[r²SCAN+rVV10] amorphous HfO2 with 6.7 OH per nm², reaction O-H* + Mo(NtBu)2(NMe2)2 → O-Mo(NtBu)2(NMe2)* + HNMe2 (Mo(NtBu)2(NMe2)2 = bis(tert-butylimido)bis(dimethylamido)molybdenum), 2.39 nm² cell (remark: one patch of a glass that a learned potential made): H–N separation at the saddle point for the bond that forms = 1.44 angstrom, Mo–O separation at the saddle point for the bond that forms = 2.19 angstrom, O–H separation at the saddle point for the bond that breaks = 1.11 angstrom, Mo–N separation at the saddle point for the bond that breaks = 2.13 angstrom, lower bound on the imaginary frequency of the transition state = 553 cm-1, zero-point energy difference between the transition state and the separated reactants = 0.04 eV
[optB88-vdW//r²SCAN+rVV10] hydroxylated SiO2(101) in the α-cristobalite phase with 4.9 single (Q³) silanol sites per nm², reaction O-H* + Ru(PhEt)(Et-chd) → O-Ru(PhEt)(Et-chd·H)* (Ru(PhEt)(Et-chd) = (1-ethyl-1,4-cyclohexadiene)(ethylbenzene)ruthenium), 1.63 nm² cell (remark: r2SCAN+rVV10 missed its lab check on barriers; a lower path may exist): energy barrier with respect to the adsorbed state = 0.88 eV, TS energy relative to separated reactants = -0.28 eV
[r²SCAN+rVV10] bare TiN(100), reaction [C2H3O2]* + Mo(CO)6 → [C2H3O2]Mo(CO)5* + CO at a full inhibitor layer of acetic acid (bound by AcOH → C2H3O2* + ½ H2; 5.6 per nm²), less one molecule per cell,, 1.78 nm² cell: length of the reacting Mo–O bond in the transition-state structure = 3.12 angstrom, length of the reacting Mo–C bond in the transition-state structure = 3.93 angstrom
[transition-state theory on r²SCAN+rVV10] clean (110) facet of W, reaction Hf(NMe2)4 → Hf(NMe2)3* + NMe2* (Hf(NMe2)4 = tetrakis(dimethylamido)hafnium) at a full inhibitor layer of pinacolborane (bound by HBpin → BC6H12O2* + ½ H2; 2.7 per nm²), 1.48 nm² cell, gas at 10 Pa (remark: not checked against measurements; from a constrained structure, not a true saddle; the final products' energy is unknown; the inhibitors move aside, over an unknown barrier; with estimated vibrations): log10 of the net rate per site in s⁻¹ at 150 °C, ignoring competing reactions = -53.9, log10 of the net rate per site in s⁻¹ at 250 °C, ignoring competing reactions = -45.0, log10 of the net rate per site in s⁻¹ at 350 °C, ignoring competing reactions = -38.8
[transition-state theory on optB88-vdW//r²SCAN+rVV10] clean (0001) facet of Ru, reaction Ru(tmm)(CO)3 → Ru(tmm)(CO)2* + CO* (Ru(tmm)(CO)3 = tricarbonyl(trimethylenemethane)ruthenium) at a full inhibitor layer of (dimethylamino)dimethyl(octyl)silane (bound by SiMe2(nOct)(NMe2) → SiC12H28N* + ½ H2; 1.9 per nm²), less one molecule per cell,, 1.57 nm² cell, gas at 10 Pa (remark: not checked against measurements; from a constrained structure, not a true saddle; the rate leaves out the wait in a deeper state, so may be far too fast; the reference layer relaxed to a lower form; the top may be a constrained point on the way into the layer; with estimated vibrations): log10 of the net rate per site in s⁻¹ at 150 °C, ignoring competing reactions = 0.0, log10 of the net rate per site in s⁻¹ at 250 °C, ignoring competing reactions = -0.2, log10 of the net rate per site in s⁻¹ at 350 °C, ignoring competing reactions = -0.2
[transition-state theory on rev-vdW-DF2//r²SCAN+rVV10] bare Cu(111), reaction AlEt3 → C6H14Al* + H* (by C-H scission; AlEt3 = triethylaluminium) at a full inhibitor layer of butanethiol (bound by BuSH → C4H9S* + ½ H2; 6.1 per nm²), 1.48 nm² cell, gas at 10 Pa (remark: not checked against measurements; a surface atom is drawn up, over an unknown barrier; from a constrained structure, not a true saddle; the final products' energy is unknown; with estimated vibrations): log10 of the net rate per site in s⁻¹ at 150 °C, ignoring competing reactions = -30.6, log10 of the net rate per site in s⁻¹ at 250 °C, ignoring competing reactions = -25.0, log10 of the net rate per site in s⁻¹ at 350 °C, ignoring competing reactions = -21.1
[rev-vdW-DF2//r²SCAN+rVV10] Cl-passivated Si(100)-2×1 with each dimer atom bonded to one Cl, reaction Cl* + Hf(NEtMe)4 → NEtMe* + HfCl(NEtMe)3 (Hf(NEtMe)4 = tetrakis(ethylmethylamido)hafnium), 1.18 nm² cell (remark: not checked against measurements): E(separated products) − E(separated reactants) = -0.74 eV, net reaction energy with reactants and products at infinite separation and the surface annealed = -0.86 eV
[rev-vdW-DF2//r²SCAN+rVV10] amorphous WO3 with 4.1 OH per nm² (a model of tungsten's native oxide), reaction O-[C5H13O2Si]* + HfCl4 → O-HfCl3* + [C5H13O2Si]Cl at a full inhibitor layer of trimethoxy(propyl)silane (bound by Si(nPr)(OMe)3 + H* → SiC5H13O2* + CH4O; 2.0 per nm²), less one molecule per cell,, 1.46 nm² cell (remark: not checked against measurements; one patch of a glass that a learned potential made; the by-product is still bonded): reaction energy ΔE_r from isolated reactants to the intermediate before by-product release = 0.98 eV